Relaxed structures from a DFT study of Co(Me-amd)2 adsorbed on Co/Si-terminated CoSi(100) precovered with 2.6 N(CH3)2 per nm²

They can include metastable forms and reference structures, such as a clean host or a free molecule. Learned potentials proposed many of the starting structures, and made any amorphous part.

A slab (C16Co65H42N8Si64), relaxed in rev-vdW-DF2 with the first 64 atoms held:
195
Lattice="12.4992 0 0 0 12.4992 0 0 0 25" pbc="T T F"
Co 0 2.219 6
Co 6.25 2.219 6
Co 3.125 5.344 6
Co 9.374 5.344 6
Co 0 8.469 6
Co 6.25 8.469 6
Co 3.125 11.594 6
Co 9.374 11.594 6
Si 0.983 0 6.055
Si 7.232 0 6.055
Si 4.107 3.125 6.055
Si 10.357 3.125 6.055
Si 0.983 6.25 6.055
Si 7.232 6.25 6.055
Si 4.107 9.374 6.055
Si 10.357 9.374 6.055
Si 4.687 0.58 6.874
Si 10.937 0.58 6.874
Co 2.468 1.562 6.929
Co 8.718 1.562 6.929
Si 1.562 3.704 6.874
Si 7.812 3.704 6.874
Co 5.593 4.687 6.929
Co 11.842 4.687 6.929
Si 4.687 6.829 6.874
Si 10.937 6.829 6.874
Co 2.468 7.812 6.929
Co 8.718 7.812 6.929
Si 1.562 9.954 6.874
Si 7.812 9.954 6.874
Co 5.593 10.937 6.929
Co 11.842 10.937 6.929
Co 4.687 2.468 8.21
Co 10.937 2.468 8.21
Co 1.562 5.593 8.21
Co 7.812 5.593 8.21
Co 4.687 8.718 8.21
Co 10.937 8.718 8.21
Co 1.562 11.842 8.21
Co 7.812 11.842 8.21
Si 0.58 1.562 8.264
Si 6.829 1.562 8.264
Si 3.704 4.687 8.264
Si 9.954 4.687 8.264
Si 0.58 7.812 8.264
Si 6.829 7.812 8.264
Si 3.704 10.937 8.264
Si 9.954 10.937 8.264
Co 5.344 0 9.139
Co 11.594 0 9.139
Si 3.125 0.983 9.084
Si 9.374 0.983 9.084
Co 2.219 3.125 9.139
Co 8.469 3.125 9.139
Si 0 4.107 9.084
Si 6.25 4.107 9.084
Co 5.344 6.25 9.139
Co 11.594 6.25 9.139
Si 3.125 7.232 9.084
Si 9.374 7.232 9.084
Co 2.219 9.374 9.139
Co 8.469 9.374 9.139
Si 0 10.357 9.084
Si 6.25 10.357 9.084
Co 0.029 2.239 10.419
Co 6.268 2.218 10.412
Co 9.393 5.34 10.409
Co 3.14 5.351 10.437
Co 0.01 8.469 10.426
Co 6.259 8.463 10.436
Co 3.136 11.598 10.424
Co 9.39 11.583 10.405
Si 0.981 0.019 10.471
Si 4.114 3.131 10.482
Si 10.367 3.117 10.475
Si 7.226 6.241 10.5
Si 0.989 6.255 10.482
Si 4.114 9.371 10.485
Si 10.359 9.355 10.494
Si 7.234 12.48 10.494
Si 4.711 0.556 11.299
Si 10.946 0.557 11.311
Co 8.737 1.511 11.29
Co 2.456 1.593 11.335
Si 1.573 3.704 11.349
Si 7.823 3.679 11.273
Co 11.858 4.692 11.321
Si 4.71 6.813 11.346
Si 10.94 6.817 11.342
Co 2.461 7.821 11.328
Co 8.729 7.769 11.303
Si 1.546 9.938 11.333
Si 7.821 9.932 11.292
Co 11.845 10.917 11.305
Co 5.6 4.669 11.364
Co 5.617 10.9 11.358
Co 4.727 2.446 12.563
Co 10.997 2.469 12.567
Co 1.586 5.616 12.617
Co 7.859 5.573 12.603
Co 4.708 8.738 12.618
Co 10.977 8.72 12.629
Co 1.557 11.866 12.561
Co 7.873 11.851 12.61
Si 9.993 4.653 12.743
Si 3.674 10.91 12.739
Si 6.845 1.534 12.808
Si 3.706 4.633 12.81
Si 0.573 7.779 12.836
Si 9.98 10.899 12.773
Si 0.624 1.553 12.892
Si 6.829 7.763 12.876
Co 8.518 3.042 13.339
Si 3.202 0.901 13.408
Si 3.158 7.22 13.444
Co 8.454 9.312 13.384
Si 6.394 3.979 13.537
Si 0.052 4.085 13.494
Si 9.379 7.165 13.531
Co 2.196 9.31 13.542
Co 5.285 12.448 13.494
Co 11.598 12.425 13.453
Si 9.467 0.928 13.552
Co 5.329 6.106 13.56
Co 11.545 6.163 13.582
Si 0.036 10.345 13.573
Si 6.366 10.262 13.554
Co 2.274 3.023 13.678
N 10.45 0.395 15.094
N 1.024 9.986 15.131
N 5.763 11.146 15.081
H 9.373 4.563 15.213
N 10.08 6.578 15.154
H 1.918 11.905 15.221
H 11.221 2.347 15.318
Co 4.064 4.531 15.294
H 3.918 10.135 15.335
H 5.912 1.664 15.362
N 5.948 3.749 15.372
H 9.585 10.977 15.39
H 7.598 12.14 15.367
N 5.428 5.986 15.492
N 2.703 3.118 15.643
H 0.161 8.127 15.607
H 10.488 8.596 15.599
H 4.635 7.901 15.685
C 10.959 1.478 15.937
C 9.534 5.426 15.879
C 4.69 10.639 15.936
C 1.449 11.172 15.886
H 3.698 1.295 15.957
C 6.24 2.476 16.029
H 2.338 7.275 16.034
C 6.829 11.638 15.962
C 10.072 11.778 15.966
C 10.192 7.678 16.119
C 0.489 9.045 16.107
H 7.327 2.364 16.191
C 5.785 4.854 16.197
N 2.523 5.218 16.161
C 1.919 4.08 16.3
H 8.564 5.69 16.342
C 5.26 7.214 16.265
H 6.247 7.696 16.396
H 10.973 11.361 16.45
H 0.579 11.65 16.375
H 11.859 1.132 16.474
C 2.945 1.922 16.454
H 7.291 10.798 16.521
H 4.233 11.478 16.487
H 2.027 1.319 16.559
H 12.323 4.354 16.616
H 9.209 7.854 16.602
H 12.135 9.494 16.648
H 10.2 1.783 16.688
H 10.232 5.127 16.683
C 2.037 6.453 16.698
H 5.092 9.924 16.68
H 2.159 10.874 16.674
H 6.411 12.347 16.697
H 0.94 6.451 16.769
H 9.387 12.12 16.766
H 10.923 7.437 16.911
H 1.259 8.81 16.859
H 5.709 2.39 16.988
H 0.44 2.764 17.123
C 0.675 3.83 17.084
H 4.802 7.046 17.254
H 3.309 2.191 17.465
C 6.232 4.839 17.636
H 7.164 4.262 17.736
H 2.459 6.644 17.703
H 6.425 5.854 17.999
H 0.779 4.209 18.114
H 5.483 4.38 18.298

A slab (C16Co65H42N8Si64), relaxed in rev-vdW-DF2 with the first 64 atoms held:
195
Lattice="12.4992 0 0 0 12.4992 0 0 0 25" pbc="T T F"
Co 0 2.219 6
Co 6.25 2.219 6
Co 3.125 5.344 6
Co 9.374 5.344 6
Co 0 8.469 6
Co 6.25 8.469 6
Co 3.125 11.594 6
Co 9.374 11.594 6
Si 0.983 0 6.055
Si 7.232 0 6.055
Si 4.107 3.125 6.055
Si 10.357 3.125 6.055
Si 0.983 6.25 6.055
Si 7.232 6.25 6.055
Si 4.107 9.374 6.055
Si 10.357 9.374 6.055
Si 4.687 0.58 6.874
Si 10.937 0.58 6.874
Co 2.468 1.562 6.929
Co 8.718 1.562 6.929
Si 1.562 3.704 6.874
Si 7.812 3.704 6.874
Co 5.593 4.687 6.929
Co 11.842 4.687 6.929
Si 4.687 6.829 6.874
Si 10.937 6.829 6.874
Co 2.468 7.812 6.929
Co 8.718 7.812 6.929
Si 1.562 9.954 6.874
Si 7.812 9.954 6.874
Co 5.593 10.937 6.929
Co 11.842 10.937 6.929
Co 4.687 2.468 8.21
Co 10.937 2.468 8.21
Co 1.562 5.593 8.21
Co 7.812 5.593 8.21
Co 4.687 8.718 8.21
Co 10.937 8.718 8.21
Co 1.562 11.842 8.21
Co 7.812 11.842 8.21
Si 0.58 1.562 8.264
Si 6.829 1.562 8.264
Si 3.704 4.687 8.264
Si 9.954 4.687 8.264
Si 0.58 7.812 8.264
Si 6.829 7.812 8.264
Si 3.704 10.937 8.264
Si 9.954 10.937 8.264
Co 5.344 0 9.139
Co 11.594 0 9.139
Si 3.125 0.983 9.084
Si 9.374 0.983 9.084
Co 2.219 3.125 9.139
Co 8.469 3.125 9.139
Si 0 4.107 9.084
Si 6.25 4.107 9.084
Co 5.344 6.25 9.139
Co 11.594 6.25 9.139
Si 3.125 7.232 9.084
Si 9.374 7.232 9.084
Co 2.219 9.374 9.139
Co 8.469 9.374 9.139
Si 0 10.357 9.084
Si 6.25 10.357 9.084
Co 0.017 2.226 10.418
Co 6.276 2.224 10.418
Co 3.143 5.346 10.431
Co 9.386 5.348 10.426
Co 0.015 8.475 10.413
Co 6.261 8.456 10.438
Co 3.138 11.601 10.421
Co 9.384 11.581 10.411
Si 0.978 0.017 10.468
Si 4.121 3.129 10.48
Si 10.354 3.124 10.483
Si 7.235 6.237 10.515
Si 0.99 6.25 10.476
Si 4.12 9.378 10.475
Si 10.356 9.359 10.493
Si 7.235 12.479 10.495
Si 4.72 0.559 11.296
Si 10.935 0.556 11.309
Co 8.727 1.523 11.298
Co 2.456 1.582 11.327
Si 1.573 3.69 11.333
Si 7.828 3.697 11.295
Co 11.855 4.659 11.296
Si 4.696 6.814 11.339
Si 10.958 6.814 11.293
Co 2.467 7.833 11.303
Si 1.547 9.948 11.321
Si 7.83 9.919 11.322
Co 11.84 10.92 11.306
Co 5.6 4.677 11.375
Co 8.753 7.759 11.37
Co 5.621 10.902 11.357
Co 4.724 2.449 12.568
Co 10.983 2.471 12.567
Co 1.601 5.603 12.585
Co 11.012 8.733 12.611
Co 4.706 8.75 12.61
Co 1.555 11.864 12.557
Co 7.858 11.853 12.616
Co 7.855 5.584 12.652
Si 3.681 10.913 12.732
Si 6.839 1.541 12.823
Si 3.694 4.605 12.793
Si 0.621 7.814 12.804
Si 6.791 7.751 12.783
Si 9.952 10.883 12.774
Si 0.608 1.538 12.871
Si 10.004 4.676 12.921
Si 3.206 0.883 13.389
Co 8.499 3.055 13.367
Si 0.065 4.072 13.446
Co 11.64 6.203 13.387
Si 3.139 7.237 13.415
Si 9.443 0.934 13.541
Co 2.2 9.33 13.539
Co 8.434 9.275 13.47
Co 5.285 12.445 13.496
Co 11.578 12.421 13.451
Si 6.372 4.015 13.565
Co 5.249 6.132 13.582
Si 9.54 7.14 13.552
Si 6.367 10.268 13.578
Si 0.046 10.352 13.571
Co 2.264 2.976 13.677
N 10.43 0.429 15.074
N 8.949 7.953 15.099
N 1.023 9.992 15.142
N 5.741 11.148 15.096
H 1.902 11.916 15.198
H 11.24 2.367 15.277
Co 3.923 4.441 15.255
H 7.189 6.829 15.321
H 3.91 10.111 15.332
H 5.993 1.701 15.367
N 5.865 3.783 15.391
H 10.708 9.046 15.37
H 9.509 11.053 15.384
H 7.559 12.169 15.393
N 5.14 5.97 15.534
N 2.675 2.957 15.662
H 0.133 8.157 15.662
H 1.997 7.077 15.837
H 4.096 7.768 15.756
H 3.77 1.186 15.931
C 10.965 1.508 15.903
C 7.979 7.265 15.938
C 4.682 10.604 15.943
C 1.444 11.192 15.878
C 6.246 2.53 16.046
C 9.984 8.492 15.972
C 6.792 11.66 15.985
C 10.035 11.83 15.956
N 2.301 5.053 16.062
C 0.549 9.046 16.146
H 7.335 2.505 16.226
C 5.577 4.854 16.229
H 0.533 6.156 16.23
C 1.829 3.868 16.297
H 11.861 1.144 16.433
C 1.613 6.248 16.439
C 4.706 7.094 16.369
H 10.929 11.383 16.424
H 0.57 11.669 16.364
C 3.007 1.777 16.457
H 8.471 6.45 16.51
H 10.505 7.677 16.518
H 4.224 11.418 16.529
H 2.124 1.133 16.601
H 7.26 10.832 16.555
H 10.219 1.833 16.659
H 12.234 3.946 16.746
H 5.579 7.665 16.715
H 7.55 7.981 16.663
H 9.53 9.169 16.718
H 5.1 9.866 16.655
H 2.161 10.912 16.666
H 6.355 12.369 16.71
H 1.382 8.764 16.81
H 12.272 9.512 16.782
H 9.374 12.196 16.765
H 5.71 2.39 16.994
C 0.671 3.568 17.189
H 4.123 6.767 17.245
H 0.563 2.496 17.37
H 3.396 2.064 17.454
H 1.751 6.489 17.512
H 7.059 4.56 17.748
C 5.998 4.851 17.673
H 5.888 5.844 18.12
H 0.804 4.079 18.157
H 5.415 4.141 18.277

A slab (C16Co65H42N8Si64), relaxed in rev-vdW-DF2 with the first 64 atoms held:
195
Lattice="12.4992 0 0 0 12.4992 0 0 0 25" pbc="T T F"
Co 0 2.219 6
Co 6.25 2.219 6
Co 3.125 5.344 6
Co 9.374 5.344 6
Co 0 8.469 6
Co 6.25 8.469 6
Co 3.125 11.594 6
Co 9.374 11.594 6
Si 0.983 0 6.055
Si 7.232 0 6.055
Si 4.107 3.125 6.055
Si 10.357 3.125 6.055
Si 0.983 6.25 6.055
Si 7.232 6.25 6.055
Si 4.107 9.374 6.055
Si 10.357 9.374 6.055
Si 4.687 0.58 6.874
Si 10.937 0.58 6.874
Co 2.468 1.562 6.929
Co 8.718 1.562 6.929
Si 1.562 3.704 6.874
Si 7.812 3.704 6.874
Co 5.593 4.687 6.929
Co 11.842 4.687 6.929
Si 4.687 6.829 6.874
Si 10.937 6.829 6.874
Co 2.468 7.812 6.929
Co 8.718 7.812 6.929
Si 1.562 9.954 6.874
Si 7.812 9.954 6.874
Co 5.593 10.937 6.929
Co 11.842 10.937 6.929
Co 4.687 2.468 8.21
Co 10.937 2.468 8.21
Co 1.562 5.593 8.21
Co 7.812 5.593 8.21
Co 4.687 8.718 8.21
Co 10.937 8.718 8.21
Co 1.562 11.842 8.21
Co 7.812 11.842 8.21
Si 0.58 1.562 8.264
Si 6.829 1.562 8.264
Si 3.704 4.687 8.264
Si 9.954 4.687 8.264
Si 0.58 7.812 8.264
Si 6.829 7.812 8.264
Si 3.704 10.937 8.264
Si 9.954 10.937 8.264
Co 5.344 0 9.139
Co 11.594 0 9.139
Si 3.125 0.983 9.084
Si 9.374 0.983 9.084
Co 2.219 3.125 9.139
Co 8.469 3.125 9.139
Si 0 4.107 9.084
Si 6.25 4.107 9.084
Co 5.344 6.25 9.139
Co 11.594 6.25 9.139
Si 3.125 7.232 9.084
Si 9.374 7.232 9.084
Co 2.219 9.374 9.139
Co 8.469 9.374 9.139
Si 0 10.357 9.084
Si 6.25 10.357 9.084
Co 0.024 2.228 10.42
Co 6.272 2.22 10.414
Co 9.387 5.346 10.423
Co 3.148 5.35 10.426
Co 0.01 8.476 10.415
Co 6.264 8.46 10.439
Co 3.131 11.597 10.425
Co 9.387 11.586 10.41
Si 0.979 0.015 10.48
Si 4.118 3.126 10.478
Si 10.358 3.121 10.481
Si 7.233 6.242 10.514
Si 0.989 6.25 10.474
Si 4.118 9.373 10.478
Si 10.352 9.358 10.505
Si 7.233 12.485 10.495
Si 4.706 0.555 11.299
Si 10.942 0.564 11.313
Co 8.733 1.52 11.296
Co 2.457 1.585 11.339
Si 1.584 3.696 11.33
Si 7.827 3.687 11.283
Co 11.86 4.66 11.29
Si 4.714 6.813 11.341
Si 10.935 6.817 11.3
Co 2.472 7.823 11.305
Si 1.549 9.943 11.331
Si 7.822 9.939 11.292
Co 11.844 10.925 11.307
Co 5.595 4.664 11.36
Co 8.742 7.758 11.368
Co 5.612 10.906 11.351
Co 4.723 2.442 12.565
Co 10.997 2.482 12.571
Co 1.619 5.609 12.582
Co 7.851 5.556 12.618
Co 4.704 8.747 12.613
Co 10.99 8.723 12.629
Co 1.553 11.855 12.586
Co 7.87 11.871 12.615
Si 3.663 10.901 12.743
Si 6.841 1.54 12.819
Si 3.719 4.625 12.804
Si 0.609 7.806 12.773
Si 6.825 7.758 12.838
Si 9.979 10.91 12.785
Si 0.627 1.546 12.887
Si 9.991 4.705 12.868
Si 3.194 0.896 13.421
Co 8.517 3.051 13.351
Si 0.08 4.081 13.43
Co 11.646 6.198 13.366
Si 3.164 7.215 13.425
Co 8.445 9.333 13.367
Si 6.385 3.987 13.541
Si 6.35 10.278 13.54
Co 5.278 12.448 13.493
Co 11.591 12.439 13.461
Si 9.462 0.944 13.553
Co 5.322 6.119 13.554
Co 2.175 9.284 13.558
Si 0.018 10.354 13.563
Co 2.269 3.028 13.673
Si 9.518 7.17 13.672
N 10.446 0.44 15.094
N 0.864 9.849 15.143
N 5.741 11.142 15.081
H 11.236 2.387 15.29
Co 4.029 4.555 15.296
H 3.901 10.119 15.313
H 5.876 1.687 15.363
N 5.904 3.77 15.368
N 9.155 7.059 15.42
H 12.289 8.041 15.447
H 8.262 8.968 15.414
H 9.583 11.032 15.415
H 1.878 11.69 15.368
H 7.574 12.132 15.381
N 5.386 6.005 15.486
N 2.664 3.145 15.646
H 9.819 5.094 15.742
H 4.525 7.893 15.682
C 10.977 1.526 15.919
H 2.179 7.313 15.946
C 4.653 10.644 15.921
H 3.668 1.332 15.978
C 6.199 2.501 16.031
C 0.109 8.932 16.007
C 1.362 10.945 15.986
C 6.785 11.659 15.974
C 10.052 11.845 15.985
N 2.464 5.258 16.126
C 8.811 8.28 16.107
H 7.286 2.394 16.198
C 5.756 4.88 16.191
C 1.873 4.114 16.282
C 9.702 6.042 16.291
C 5.166 7.223 16.265
H 11.884 1.174 16.442
H 6.13 7.733 16.418
H 11.705 9.435 16.395
H 4.17 11.489 16.441
H 1.972 1.321 16.502
C 2.885 1.941 16.451
H 9.69 8.834 16.499
H 0.528 11.444 16.517
H 10.941 11.447 16.501
H 12.253 4.304 16.557
C 1.94 6.492 16.64
H 7.219 10.845 16.588
H 10.234 1.843 16.681
H 10.694 6.32 16.715
H 0.848 6.438 16.747
H 5.042 9.948 16.69
H 2.055 10.543 16.745
H 6.352 12.403 16.665
H 9.347 12.205 16.76
H 0.721 8.641 16.875
H 5.664 2.414 16.988
H 8.137 8.085 16.967
C 0.628 3.863 17.067
H 9.024 5.866 17.15
H 0.448 2.791 17.189
H 4.696 7.028 17.244
H 3.201 2.197 17.481
C 6.243 4.87 17.613
H 2.381 6.73 17.626
H 7.243 4.409 17.658
H 6.323 5.887 18.012
H 0.698 4.326 18.065
H 5.58 4.295 18.276

A slab (C16Co65H42N8Si64), relaxed in rev-vdW-DF2 with the first 64 atoms held:
195
Lattice="12.4992 0 0 0 12.4992 0 0 0 25" pbc="T T F"
Co 0 2.219 6
Co 6.25 2.219 6
Co 3.125 5.344 6
Co 9.374 5.344 6
Co 0 8.469 6
Co 6.25 8.469 6
Co 3.125 11.594 6
Co 9.374 11.594 6
Si 0.983 0 6.055
Si 7.232 0 6.055
Si 4.107 3.125 6.055
Si 10.357 3.125 6.055
Si 0.983 6.25 6.055
Si 7.232 6.25 6.055
Si 4.107 9.374 6.055
Si 10.357 9.374 6.055
Si 4.687 0.58 6.874
Si 10.937 0.58 6.874
Co 2.468 1.562 6.929
Co 8.718 1.562 6.929
Si 1.562 3.704 6.874
Si 7.812 3.704 6.874
Co 5.593 4.687 6.929
Co 11.842 4.687 6.929
Si 4.687 6.829 6.874
Si 10.937 6.829 6.874
Co 2.468 7.812 6.929
Co 8.718 7.812 6.929
Si 1.562 9.954 6.874
Si 7.812 9.954 6.874
Co 5.593 10.937 6.929
Co 11.842 10.937 6.929
Co 4.687 2.468 8.21
Co 10.937 2.468 8.21
Co 1.562 5.593 8.21
Co 7.812 5.593 8.21
Co 4.687 8.718 8.21
Co 10.937 8.718 8.21
Co 1.562 11.842 8.21
Co 7.812 11.842 8.21
Si 0.58 1.562 8.264
Si 6.829 1.562 8.264
Si 3.704 4.687 8.264
Si 9.954 4.687 8.264
Si 0.58 7.812 8.264
Si 6.829 7.812 8.264
Si 3.704 10.937 8.264
Si 9.954 10.937 8.264
Co 5.344 0 9.139
Co 11.594 0 9.139
Si 3.125 0.983 9.084
Si 9.374 0.983 9.084
Co 2.219 3.125 9.139
Co 8.469 3.125 9.139
Si 0 4.107 9.084
Si 6.25 4.107 9.084
Co 5.344 6.25 9.139
Co 11.594 6.25 9.139
Si 3.125 7.232 9.084
Si 9.374 7.232 9.084
Co 2.219 9.374 9.139
Co 8.469 9.374 9.139
Si 0 10.357 9.084
Si 6.25 10.357 9.084
Co 0.035 2.232 10.41
Co 6.274 2.221 10.422
Co 3.138 5.332 10.428
Co 9.384 5.333 10.418
Co 6.268 8.467 10.428
Co 12.498 8.465 10.431
Co 3.145 11.609 10.412
Co 9.39 11.592 10.425
Si 0.985 0.015 10.488
Si 4.12 3.125 10.481
Si 10.362 3.111 10.474
Si 0.976 6.248 10.471
Si 7.232 6.232 10.504
Si 4.116 9.374 10.466
Si 10.354 9.364 10.494
Si 7.24 12.491 10.505
Si 4.716 0.558 11.315
Si 10.983 0.551 11.297
Si 1.57 3.701 11.334
Si 7.831 3.676 11.328
Co 11.845 4.682 11.311
Si 4.71 6.811 11.312
Si 10.928 6.806 11.347
Co 2.462 7.788 11.266
Co 8.719 7.777 11.307
Si 1.556 9.935 11.28
Si 7.819 9.942 11.301
Co 5.62 10.906 11.341
Co 11.863 10.892 11.341
Co 8.753 1.516 11.355
Co 2.463 1.59 11.354
Co 5.61 4.668 11.369
Co 4.72 2.461 12.574
Co 11.016 2.471 12.558
Co 1.578 5.626 12.586
Co 7.846 5.604 12.636
Co 4.707 8.733 12.568
Co 10.951 8.718 12.61
Co 1.599 11.846 12.567
Co 7.84 11.846 12.629
Si 3.702 10.931 12.704
Si 6.824 1.542 12.787
Si 3.712 4.638 12.774
Si 9.953 4.623 12.752
Si 9.956 10.93 12.799
Si 0.639 1.554 12.902
Si 0.56 7.78 12.868
Si 6.827 7.786 12.856
Si 3.22 0.922 13.449
Si 3.159 7.218 13.364
Co 2.216 9.322 13.368
Co 8.434 9.331 13.401
Co 11.647 12.428 13.423
Si 9.581 0.912 13.528
Co 8.469 3.032 13.466
Si 0.059 4.077 13.457
Co 5.306 6.167 13.52
Si 9.385 7.218 13.546
Co 5.324 12.428 13.496
Si 6.361 4.026 13.596
Co 11.536 6.116 13.56
Si 6.288 10.241 13.578
Si 0.111 10.268 13.568
Co 2.245 3.083 13.668
N 9.103 1.706 15.124
N 10.212 6.612 15.112
H 3.547 10.429 15.139
N 12.119 11.21 15.112
N 5.637 10.873 15.208
H 10.843 2.889 15.294
Co 3.886 4.798 15.273
H 9.034 4.85 15.298
H 1.585 11.969 15.309
H 5.684 1.819 15.435
N 5.671 3.909 15.388
H 11.296 8.383 15.428
H 7.406 0.516 15.456
N 5.337 6.167 15.45
H 4.76 8.159 15.509
H 10.174 10.441 15.461
N 2.523 3.405 15.65
H 0.86 7.07 15.798
H 7.659 10.835 15.822
C 10.2 2.261 15.922
C 9.469 5.644 15.926
C 4.334 10.709 15.86
C 0.743 11.662 15.941
C 8.313 0.831 15.984
N 2.286 5.552 16.029
C 10.708 7.662 16.006
C 11.033 10.845 16.018
H 3.384 1.536 16.094
C 5.84 2.662 16.124
C 1.704 4.404 16.205
C 5.594 5.042 16.196
C 5.24 7.431 16.17
H 8.893 12.433 16.249
C 6.654 10.833 16.264
H 4.033 11.655 16.346
H 10.821 1.457 16.368
H 2.449 7.611 16.36
H 6.257 7.798 16.394
C 2.654 2.234 16.522
H 6.858 2.628 16.521
H 8.643 6.161 16.456
C 1.707 6.807 16.453
H 9.865 8.191 16.494
H 0.421 0.023 16.556
H 1.695 1.699 16.596
H 4.374 9.928 16.644
H 1.077 10.854 16.627
H 10.711 11.737 16.58
H 9.784 2.872 16.743
H 12.185 4.893 16.68
H 10.13 5.189 16.684
H 0.056 3.152 16.763
H 11.34 7.222 16.797
H 11.371 10.096 16.759
H 8.05 1.326 16.934
H 6.544 9.903 16.854
H 5.13 2.586 16.956
C 0.448 4.154 16.968
H 6.549 11.682 16.963
H 4.668 7.347 17.11
H 2.976 2.52 17.543
H 1.357 6.759 17.5
C 6.052 5.031 17.626
H 7.122 4.76 17.672
H 0.622 4.245 18.056
H 5.931 6.014 18.092
H 5.5 4.296 18.226

A slab (C16Co65H42N8Si64, net moment 1.6 μB), relaxed in rev-vdW-DF2 with the first 64 atoms held:
195
Lattice="12.4992 0 0 0 12.4992 0 0 0 25" pbc="T T F"
Co 0 2.219 6
Co 6.25 2.219 6
Co 3.125 5.344 6
Co 9.374 5.344 6
Co 0 8.469 6
Co 6.25 8.469 6
Co 3.125 11.594 6
Co 9.374 11.594 6
Si 0.983 0 6.055
Si 7.232 0 6.055
Si 4.107 3.125 6.055
Si 10.357 3.125 6.055
Si 0.983 6.25 6.055
Si 7.232 6.25 6.055
Si 4.107 9.374 6.055
Si 10.357 9.374 6.055
Si 4.687 0.58 6.874
Si 10.937 0.58 6.874
Co 2.468 1.562 6.929
Co 8.718 1.562 6.929
Si 1.562 3.704 6.874
Si 7.812 3.704 6.874
Co 5.593 4.687 6.929
Co 11.842 4.687 6.929
Si 4.687 6.829 6.874
Si 10.937 6.829 6.874
Co 2.468 7.812 6.929
Co 8.718 7.812 6.929
Si 1.562 9.954 6.874
Si 7.812 9.954 6.874
Co 5.593 10.937 6.929
Co 11.842 10.937 6.929
Co 4.687 2.468 8.21
Co 10.937 2.468 8.21
Co 1.562 5.593 8.21
Co 7.812 5.593 8.21
Co 4.687 8.718 8.21
Co 10.937 8.718 8.21
Co 1.562 11.842 8.21
Co 7.812 11.842 8.21
Si 0.58 1.562 8.264
Si 6.829 1.562 8.264
Si 3.704 4.687 8.264
Si 9.954 4.687 8.264
Si 0.58 7.812 8.264
Si 6.829 7.812 8.264
Si 3.704 10.937 8.264
Si 9.954 10.937 8.264
Co 5.344 0 9.139
Co 11.594 0 9.139
Si 3.125 0.983 9.084
Si 9.374 0.983 9.084
Co 2.219 3.125 9.139
Co 8.469 3.125 9.139
Si 0 4.107 9.084
Si 6.25 4.107 9.084
Co 5.344 6.25 9.139
Co 11.594 6.25 9.139
Si 3.125 7.232 9.084
Si 9.374 7.232 9.084
Co 2.219 9.374 9.139
Co 8.469 9.374 9.139
Si 0 10.357 9.084
Si 6.25 10.357 9.084
Co 0.003 2.205 10.431
Co 6.265 2.208 10.433
Co 9.381 5.35 10.41
Co 3.14 5.356 10.415
Co 0.035 8.475 10.415
Co 6.263 8.485 10.424
Co 3.147 11.577 10.427
Co 9.386 11.577 10.435
Si 4.118 3.129 10.468
Si 10.356 3.113 10.48
Si 0.984 6.258 10.494
Si 7.226 6.261 10.491
Si 4.119 9.378 10.509
Si 10.373 9.358 10.47
Si 0.988 12.488 10.467
Si 7.228 12.483 10.505
Si 4.711 0.565 11.315
Co 2.477 1.531 11.258
Co 8.733 1.518 11.318
Si 1.562 3.692 11.27
Si 7.807 3.688 11.281
Co 5.602 4.673 11.334
Co 11.855 4.65 11.334
Si 4.709 6.832 11.315
Si 10.964 6.799 11.302
Co 8.726 7.815 11.337
Si 1.586 9.931 11.334
Si 7.815 9.93 11.32
Co 11.854 10.952 11.328
Si 10.927 0.561 11.353
Co 2.476 7.829 11.351
Co 5.586 10.934 11.397
Co 4.713 2.508 12.581
Co 10.943 2.469 12.598
Co 1.569 5.582 12.596
Co 7.815 5.597 12.586
Co 4.748 8.739 12.642
Co 11.026 8.7 12.576
Co 1.593 11.833 12.586
Co 7.794 11.778 12.629
Si 3.692 4.683 12.739
Si 9.931 4.675 12.717
Si 10.024 10.863 12.711
Si 0.559 1.528 12.778
Si 6.833 1.522 12.806
Si 0.618 7.745 12.866
Si 6.864 7.8 12.867
Si 3.698 10.871 12.856
Si 3.168 0.942 13.343
Co 2.21 3.055 13.35
Co 8.435 3.092 13.382
Si 9.462 7.15 13.441
Si 0.045 10.32 13.439
Si 9.376 1.003 13.541
Si 0.08 3.98 13.539
Co 5.294 6.216 13.495
Co 11.535 6.177 13.491
Si 3.21 7.158 13.456
Co 8.559 9.291 13.521
Si 6.33 4.018 13.557
Co 5.285 12.45 13.59
Co 2.173 9.242 13.707
Si 6.363 10.271 13.666
Co 11.614 12.429 13.692
Co 9.287 11.562 14.675
N 11.927 4.815 15.067
N 5.72 4.908 15.08
H 1.432 0.944 15.196
H 10.025 3.862 15.202
H 3.826 3.965 15.279
N 5.308 0.315 15.421
H 1.329 5.652 15.447
H 7.634 5.762 15.393
H 10.691 9.107 15.491
N 8.647 9.554 15.463
N 6.344 9.875 15.502
H 7.387 0.502 15.619
N 11.934 0.467 15.588
N 2.066 9.305 15.562
H 4.268 10.095 15.573
H 1.284 11.252 15.649
H 6.519 2.031 15.802
C 10.793 4.313 15.852
C 4.605 4.43 15.905
H 3.318 12.347 15.898
C 6.456 0.936 16.021
C 0.675 1.13 15.963
H 0.565 2.23 16.028
C 0.45 5.303 16.002
C 6.769 5.421 15.976
H 2.879 7.405 16.028
H 3.733 1.571 16.132
C 7.469 9.522 16.127
C 4.12 0.528 16.214
C 9.828 9.019 16.162
C 5.094 9.851 16.247
C 1.417 10.375 16.286
H 10.334 5.145 16.417
H 9.701 7.947 16.4
N 9.898 12.17 16.372
H 4.157 5.276 16.456
C 2.273 8.205 16.477
C 11.057 0.317 16.576
H 11.126 3.54 16.57
H 4.957 3.678 16.637
H 0.038 6.139 16.592
H 6.368 6.271 16.555
H 4.904 8.844 16.648
H 0.759 4.501 16.704
H 7.095 4.634 16.686
H 0.411 10.074 16.665
H 1.307 7.771 16.807
H 1.083 0.767 16.92
H 6.437 0.827 17.124
H 10.057 9.579 17.083
H 5.097 10.575 17.079
H 2.017 10.664 17.178
H 8.094 11.512 17.196
H 4.323 0.348 17.291
H 2.783 8.554 17.401
C 8.997 12.04 17.512
H 6.869 8.078 17.59
C 7.376 9.056 17.557
H 8.661 0.517 17.903
H 11.903 1.821 17.895
C 11.379 0.86 17.956
H 8.355 8.948 18.027
H 6.77 9.746 18.16
H 9.451 11.476 18.348
H 12.039 0.164 18.503
H 10.483 1.01 18.563
